Simulation summary

- AgAlS2 in Pna21, (100) surface, 13.2 Å film: HSE06 mean distance to the closest neighbouring atom 2.289 angstrom, separation of the film's two opposite outermost atomic planes 11.76 angstrom, minimum distance between any two atoms 2.167 angstrom
- (10-10)-oriented hexagonal La<sub>3</sub>RhAl<sub>3</sub>Sn<sub>2</sub> surface in P-62m, 19.3-Å-thick slab: r2SCAN mean distance to the closest neighbouring atom 2.852 angstrom, separation of the film's two opposite outermost atomic planes 17.96 angstrom, minimum distance between any two atoms 2.662 angstrom
- (010)-oriented monoclinic LiFeAl<sub>2</sub>O<sub>6</sub> surface in C2/m, 12.6-Å-thick slab: HSE06 (remark: not the ground state) mean distance to the closest neighbouring atom 1.847 angstrom, separation of the film's two opposite outermost atomic planes 11.11 angstrom, minimum distance between any two atoms 1.757 angstrom
- (100)-oriented tetragonal Ti<sub>8</sub>In surface in I4/mmm, 13.3-Å-thick slab: r2SCAN mean distance to the closest neighbouring atom 2.832 angstrom, separation of the film's two opposite outermost atomic planes 11.70 angstrom, minimum distance between any two atoms 2.754 angstrom